First-principles data

crystal	space group	case	functional	remark	result
non-crystalline In–Ga–Zn oxide with [In]:[Ga]:[Zn] = 10:1:1	-	In atom (bonded to 5 O; to 6 O without the defect; 2.59 Å from the defect) at interstitial H (charge +1; as a hydroxyl; nearest metals In at 2.6 Å, In at 2.6 Å, In at 3.0 Å, In at 3.1 Å and In at 3.2 Å)	r2SCAN	such values missed their lab check, which had only other elements; a learned potential made the glass; includes a lasting rearrangement of the glass	nuclear quadrupole interaction constant C_Q(¹¹⁵In) -259 MHz; asymmetry η<sub>Q</sub> of the quadrupole coupling tensor 0.30
gas-phase reaction Al(N(CH3)2)Br2 → AlBr2 + N(CH3)2	-	-	ωB97M-V//PBE0-D3(BJ)	not checked against measurements	ΔH<sub>rxn</sub> at 298 K 387.0 kJ/mol
the gas-phase ion-pair formation e⁻ + allyl → CH2CHCH⁺ (rearranged) + H⁻ + e⁻	-	parent molecule: allyl radical	B2GP-PLYP-D3(BJ)//ωB97X-D3(BJ)	not checked against measurements	0 K thermochemical threshold energy 11.37 eV
Ru 6-mer on monolayer hexagonal BN	-	most stable configuration found, no reaction with the surface	rev-vdW-DF2	the same calculation in r2SCAN+rVV10 missed its lab check	E<sub>b</sub> = [n E<sub>adatom</sub>/slab − E<sub>cluster</sub>/slab − (n − 1) E<sub>slab</sub>]/n 3.00 eV; dissociation energy for loss of one atom as an isolated adatom 4.07 eV; ΔE per atom relative to bulk metal 2.97 eV; cluster binding energy per atom with respect to atoms in vacuum (> 0 if bound) 4.19 eV; energy to split into supported clusters of 4 and 2 atoms 6.17 eV; energy to split into supported clusters of 3 and 3 atoms 6.59 eV
gas-phase dissociative ionization e⁻ + SnPhCl3 → SnCl3⁺ + Ph + 2 e⁻	-	-	B2GP-PLYP-D3(BJ)//ωB97X-D3(BJ)	not checked against measurements	0 K thermochemical threshold energy 12.05 eV
hafnium zirconate	No. 7	hafnium-site aluminum, ordered alloy, lowest-energy configuration for each charge state	HSE06	not checked against measurements	minimum principal component of the elastic dipole tensor, charge state -1, Fermi level at the valence band maximum (positive for expansion) -7.0 eV; elastic dipole P<sub>mid</sub> (intermediate eigenvalue, positive for outward expansion of the crystal), charge -1, E<sub>F</sub> = VBM -5.4 eV; most positive principal value of the elastic dipole tensor for charge state -1, Fermi level pinned at the VBM (positive for an expansive defect) 3.2 eV
Lu–Tl pair (neutral atoms, isolated)	-	lowest state found, V(r)/(Z_1Z_2e²/4πε_0r)	scalar-relativistic r2SCAN	not checked against measurements	φ(r = 1 Å) 0.00385; φ(r = 1.1 Å) 0.00269
a-Si<sub>3</sub>N<sub>4</sub> (4.3 NH<sub>2</sub>/nm², 4.3 NH/nm²) vs. a-SiO<sub>2</sub> (4.1 OH/nm²)	-	initial uptake of dichlorobis(cyclopentadienyl)hafnium with no inhibitor, precursor pressure of 10 Pa	transition-state theory on r2SCAN+rVV10 (no better than guessing on published processes)	this method missed its lab check on sticking probabilities; first steps on ideal surfaces, not a film's selectivity; one patch of a glass that a learned potential made; the limits are for a further step that takes 1 s or no time; the reference surface relaxed to a lower form; the slab has a lower form; this approach missed its lab check on selectivity; uptake on SiO2 may be too low	lower limit of log10 of the uptake rate on Si<sub>3</sub>N<sub>4</sub> over that on SiO<sub>2</sub> at 150 °C -8.2; upper estimate of the log10 relative uptake rate, Si<sub>3</sub>N<sub>4</sub> versus SiO<sub>2</sub>, at 150 °C -6.1
solid Mn(C5H4tBu)2	-	molecular solid, space group: P21/c, formula units per primitive cell: 2	rev-vdW-DF2	-	mass per unit volume 1.308 g/cm^3; unit-cell length along the unique axis 11.016 Å
amorphous SiO2 with 4.1 OH per nm²	-	etch step (*O)3Si(OH) + HF(g) + HF(g) → (*O)2SiF(OH) + *OH + HF(g) (HF breaking the Si-O back bond, with a second HF as the proton's relay), at a site where one Si atom starts bonded to O at 1.59, O at 1.61, O at 1.64, O at 1.65 Å, 1.45 nm² cell	RPBE//r2SCAN+rVV10	not checked against measurements; a better way to the gas may need less; one patch of a glass that a learned potential made; one site of one small amorphous model; the surface is metastable, as it has a lower form	desorption energy (E<sub>des</sub>) of the gas-phase product 0.08 eV
Al<sub>2</sub>O<sub>3</sub>/SiO<sub>2</sub> gate stack on Si(001)	-	model's 11 Si atoms bonded to four O in the amorphous SiO2 on the channel's upper face in a stack	PBEsol on HSE06 geometries	atoms' shifts narrowly missed their lab check; one small model of the interface; the frozen core made Si's shifts 12% too large in test molecules; includes this model's interface dipole	average initial-state Si 2p core-level binding energy shift with respect to the mean line position within the silicon 1.61 eV; minimum Si 2p binding-energy shift in the initial-state approximation, referenced to the mean line inside the silicon 1.08 eV; initial-state Si 2p binding energy shift (maximum value, zero at the mean line inside the Si) 2.14 eV
amorphous HfO2 with 6.7 OH per nm², carrying the product of MoF6 → MoF5* + F* (with one of the surface's O pulled off it and onto the Mo in the product's settled form)	-	reaction MoOF5* + H2 → MoHOF4* + HF, 1.19 nm² cell, gas at 10 Pa	transition-state theory on HSE06-D3(BJ)//r2SCAN+rVV10	not checked against measurements; one patch of a glass that a learned potential made; the precursor's own reaction is doubtful; with estimated vibrations	Arrhenius activation energy for desorption of the gaseous product at 250 °C 0.47 eV; log10 k<sub>des</sub> (k<sub>des</sub> in s⁻¹) for the gaseous product at 250 °C 11.3
gas-phase dissociation Si(GeH3)(OMe)3⁺ → Si(OMe)3⁺ + GeH3	-	-	ωB97M-V//ωB97X-D3(BJ)	not checked against measurements	ΔE of dissociation at 0 K 0.78 eV
substitutional C on the Si site near the SiO<sub>2</sub>/4H-SiC(1-100) interface	-	1.1 Å into the 4H-SiC from interface 1, at a site bonded to 3 C + 1 O	r2SCAN	one site in one model; one charge is only metastable; the same calculation in HSE06 missed its lab check	defect level (+1/0) above E<sub>V</sub> of 4H-SiC -0.39 eV; defect level (0/-1) above E<sub>V</sub> of 4H-SiC 3.00 eV; defect level (0/-2) above E<sub>V</sub> of 4H-SiC 2.99 eV; defect level (-1/-2) above E<sub>V</sub> of 4H-SiC 2.99 eV
underdense amorphous InGaZnO<sub>4</sub> of density 5.24 g/cm³	-	Zn atom (bonded to 4 O; 3.34 Å from the defect) at an O vacancy holding one H (charge +1; as H on metal; the missing O was bonded to 2 Ga and 1 Zn; nearest metals Ga at 1.7 Å, Zn at 1.8 Å, Ga at 2.8 Å, Zn at 3.4 Å and Ga at 3.7 Å)	LAK on r2SCAN geometries	such values missed their lab check; a learned potential made the glass; the structure isn't a minimum in HSE06; includes a lasting rearrangement of the glass	C_Q (e²qQ/h) of ⁶⁷Zn 30.4 MHz
Si(100)-(2×1) with two H per dimer, one on each dimer atom	-	reaction Ge2H6 → GeH2(GeH3)* + H* (opening one of the surface's Si-Si bonds), 1.18 nm² supercell, gas pressure 10 Pa	transition-state theory on ωB97M-V//r2SCAN+rVV10	r2SCAN+rVV10 missed its lab check on sticking probabilities	log10(r<sub>net</sub> / s⁻¹) per site at 150 °C, competing reactions neglected -24.8; log10(r<sub>net</sub> / s⁻¹) per site at 250 °C, competing reactions neglected -19.9; log10(r<sub>net</sub> / s⁻¹) per site at 350 °C, competing reactions neglected -16.5; log10(r<sub>net</sub> / s⁻¹) per site at 450 °C, competing reactions neglected -14.1
interstitial Cl in amorphous Ga-Zn oxide (Ga:Zn = 1:1)	-	at a site where it rests at charge -1 as a chloride ion, with Cl bonded to Zn at 2.19 Å, Zn at 2.84 Å, Fermi level at the conduction band minimum, against ½Cl2	HSE06 (relaxed in HSE06)	a learned potential made the glass; not checked against measurements; one site in one model; includes a lasting rearrangement of the glass	defect formation energy, q = -1 -1.93 eV
bare TiN(100)	-	reaction HfCl3* → HfCl2* + Cl* (further dissociation; following HfCl4 → HfCl3* + Cl*; the grafted Hf is bonded to one N of the surface), 1.16 nm² cell	r2SCAN+rVV10	not checked against measurements; a lower path may exist; its electronic state is in doubt	forward reaction barrier, E<sub>a</sub>,fwd 1.06 eV
sublimation 1/2 Al2(dmae)2(Me)4(s) → AlC6H16NO(g)	-	molecular crystal, space group Pccn, 4 formula units per primitive cell, hypothetical packing copied from the In analogue	PBE0-D4//rev-vdW-DF2	the same calculation in rev-vdW-DF2 missed its lab check on differences between like compounds	E<sub>sub</sub> (no ZPE or thermal corrections) 126.1 kJ/mol; enthalpy change on sublimation at 298 K 120.2 kJ/mol
defective monoclinic HfO<sub>2</sub> (P21/c) containing non-charge-compensated O vacancies, 4.69% of O sites	-	unstrained Hf<sub>32</sub>O<sub>61</sub> supercell	r2SCAN+rVV10	not checked against measurements	pseudocubic lattice parameter, shortest axis 5.081 Å; intermediate pseudo-cubic cell parameter 5.185 Å; pseudocubic long-axis length 5.231 Å
Si dangling bond (backed by two Si and one Ge) with added Cl near the interface of HfO2/SiO2 on Si0.75Ge0.25(001) strained to Si	-	0.5 Å deep in Si<sub>0.75</sub>Ge<sub>0.25</sub>, from interface 1 at its top (001) face bordering SiO<sub>2</sub>	r2SCAN	one site in one model; shallow levels aren't counted; a lower structure may be missing	equilibrium defect charge state across the full band gap of Si<sub>0.75</sub>Ge<sub>0.25</sub> 0.00 e
boron monophosphide	No. 216	3-layer microtwin on (111), both boundaries taken together, periodic images 55 Å apart	HSE06 on r2SCAN geometries	not checked against measurements; a shift away from the gap comes only from the repetition	theoretical band gap reduction 0.006 eV; valence band edge shift with respect to the perfect crystal 0.044 eV; ΔE<sub>c</sub> relative to the perfect crystal (positive = higher in energy) 0.038 eV
elementary step CH<sub>3</sub>C(CH)N* → CH<sub>3</sub>CCH* + N* at the Co/Si-terminated (100) surface of CoSi	-	-	harmonic transition-state theory on optB88-vdW//rev-vdW-DF2	the same calculation in rev-vdW-DF2 missed its lab check on barriers	log10 of the rate constant of the forward reaction in s⁻¹ at 200 °C -1.8; log10 of the rate constant of the forward reaction in s⁻¹ at 300 °C 0.8; log10 of the rate constant of the forward reaction in s⁻¹ at 400 °C 2.7; log10 of the backward rate constant in site⁻¹ s⁻¹ at 300 °C and unit coverages 6.0
bare Ru(0001) versus amorphous TiO2 with 4.1 OH per nm²	-	initial uptake of bis(cyclopentadienyl)ruthenium with no inhibitor, precursor at 10 Pa	transition-state theory on rev-vdW-DF2//r2SCAN+rVV10 (no better than guessing on published processes)	this method missed its lab check on sticking probabilities; first steps on ideal surfaces, not a film's selectivity; one patch of a glass that a learned potential made; this approach missed its lab check on selectivity; uptake on Ru(0001) may be too high	log10 of the uptake rate ratio of Ru(0001) to TiO<sub>2</sub> at 150 °C 13.2; log10 of the uptake rate ratio of Ru(0001) to TiO<sub>2</sub> at 250 °C 11.6; log10 of the uptake rate ratio of Ru(0001) to TiO<sub>2</sub> at 350 °C 10.5
the gas-phase reaction MgMe2 + NH3 → MgMe(NH2) + CH4	-	-	ωB97M(2)//PBE0-D3(BJ)	not checked against measurements; the barrier from the reactants' complex may be much higher	enthalpy of activation at 298 K (one step, relative to separated reactants) 19.1 kJ/mol
intergranular Ti in bcc Mo (Σ19 (116)[1-10] symmetric tilt boundary)	-	substitutional solute on the Mo site, 1.63 atoms nm⁻²	PBEsol + Landauer transport	the same calculation in r2SCAN missed its lab check on pure metals' clean boundaries; may not be converged	ΔRA relative to the clean boundary -0.013 fΩ m²; RA product 0.807 fΩ m²; mean electron reflectivity 50.6 %; conductance per area from the Landauer formula 0.6277 ×10¹⁵ S/m²
LiRuIn<sub>2</sub>	No. 225	DFT-r2SCAN optimised crystal structure	LAK	-	ballistic-limit conductance per cross-sectional area, current crossing the (001) plane 0.765 ×10¹⁵ S/m²; ballistic-limit conductance per cross-sectional area, current crossing the (110) plane 0.757 ×10¹⁵ S/m²; ballistic-limit conductance per cross-sectional area, current crossing the (111) plane 0.745 ×10¹⁵ S/m²
gas-phase reaction GeCl3(NEt2) → GeCl3(NHEt) + C2H4	-	-	ωB97M-V//PBE0-D3(BJ)	not checked against measurements	ΔH^‡(298 K), single step 300.0 kJ/mol; Gibbs activation energy of the one-step reaction at 298 K and 1 bar 300 kJ/mol; Gibbs activation energy of the one-step reaction at 500 K and 1 bar 300 kJ/mol; Gibbs activation energy of the one-step reaction at 700 K and 1 bar 299 kJ/mol
Cr–Sn pair (neutral atoms, isolated)	-	lowest electronic state found, relative to the separated-atom limit	scalar-relativistic CCSD(T)	not checked against measurements	interaction energy at a separation of 1.4 Å 30.47 eV; interaction energy at a separation of 1.5 Å 19.72 eV; interaction energy at a separation of 1.6 Å 12.62 eV; interaction energy at a separation of 1.8 Å 4.770 eV; interaction energy at a separation of 2 Å 1.304 eV; interaction energy at a separation of 2.2 Å -0.267 eV
non-crystalline In–Ga–Zn oxide with [In]:[Ga]:[Zn] = 4:2:3	-	O atom (bonded to 1 In and 2 Ga; 3.12 Å from the defect) at interstitial H (charge -1; as H on metal; nearest metals Zn at 1.7 Å, In at 2.0 Å, Zn at 2.4 Å, Ga at 3.2 Å and In at 3.2 Å)	LAK on r2SCAN geometries	such values missed their lab check; a learned potential made the glass; usually not the lowest form at this charge	oxygen-17 quadrupolar coupling C_Q 4.97 MHz
splitting of a free BBrI<sub>2</sub> molecule into neutral BBrI and I fragments	-	-	B2GP-PLYP-D3(BJ)//ωB97X-D3(BJ)	not checked against measurements	dissociation energy at 0 K 3.36 eV
TiO<sub>2</sub> in the rutile structure with Ga on 2 of the Ti sites and 1 O site left vacant in 8 formula units	-	(110) epilayer, -2% biaxial strain, most stable atomic arrangement identified, sp. gr. Cm	HSE06 on r2SCAN+rVV10 geometries	not checked against measurements; for one orientation of the dopants	theoretical band gap 3.79 eV